Simulation summary

rhombohedral Sb<sub>2</sub>Te<sub>3</sub>(0001) on hexagonal K<sub>3</sub>As(0001)
functional: r2SCAN+rVV10
work of separation: 0.488 J/m²
shortest distance across: 3.41 Å
interface dipole: 2.23 eV

orthorhombic W<sub>2</sub>C(101) on hexagonal CaAgAs(0001)
functional: r2SCAN+rVV10
remark: this method failed a lab check: work of separation
work of separation: 2.83 J/m²

monolayer Mo<sub>0.25</sub>W<sub>0.75</sub>Te<sub>2</sub> stacked on monolayer GaS
functional: r2SCAN+rVV10 with HSE06 band edges
remark: this method failed a lab check: barrier for holes
hole barrier from the lower sheet into the upper: -2.01 eV

film of Tm on InAs(001)
functional: r2SCAN with HSE06 band edges
remark: this method failed a lab check: a barrier's change between two contacts on one III–V crystal; this method failed a lab check: a barrier's change between two nitrides or other such compounds on Si or Ge; 4f levels left out
electron barrier: -0.315 eV
hole barrier: 0.565 eV

cubic RbBr(110) on cubic InP(110)
functional: r2SCAN+rVV10
work of separation: 0.263 J/m²
shortest distance across: 2.77 Å
interface dipole: -1.46 eV

orthorhombic BaTiO<sub>3</sub>(010) grown on tetragonal Bi<sub>2</sub>OS<sub>2</sub>(001), coincidence cell 2
functional: r2SCAN+rVV10 with HSE06 band edges
valence offset (film less substrate): -2.05 eV
conduction offset (film less substrate): 0.525 eV

β-Al<sub>0.75</sub>Ga<sub>1.25</sub>O<sub>3</sub>/β-Al<sub>1.5</sub>In<sub>0.25</sub>Ga<sub>0.25</sub>O<sub>3</sub> heterojunction (substrate: β-Ga<sub>2</sub>O<sub>3</sub>(−201))
functional: a dielectric-dependent hybrid + SOC
electron barrier from the first layer into the second: 0.444 eV
computed first layer's gap: 5.73 eV
computed second layer's gap: 6.25 eV

orthorhombic GeS(001) grown on InSe(0001) [P6<sub>3</sub>/mmc]
functional: r2SCAN+rVV10 with HSE06 band edges
valence offset (film less substrate): 0.615 eV
conduction offset (film less substrate): 1.18 eV

orthorhombic Cu<sub>3</sub>Ge(001) on hexagonal GaN(10-10)
functional: r2SCAN+rVV10
shortest distance across: 2.00 Å
interface dipole: -0.111 eV

Cr(110) on a Li<sub>2</sub>O(111) (antifluorite structure) substrate
functional: r2SCAN+rVV10
remark: this method failed a lab check: a work of adhesion's change between two substrates
work of separation: 0.590 J/m²
work of adhesion (at most twice the metal's surface energy): 0.588 J/m²
contact angle: 144 degrees

Cu(001) on a TaC(001) (rock salt structure) substrate
functional: r2SCAN+rVV10
work of separation: 2.53 J/m²
work of adhesion (at most twice the metal's surface energy): 2.53 J/m²
contact angle: 75.2 degrees
spacing: 2.28 Å

I4/mmm Li2CN2(101) on P4mm BaTiO3(110)
functional: r2SCAN+rVV10
work of separation: 0.693 J/m²
shortest distance across: 1.81 Å
interface dipole: -0.973 eV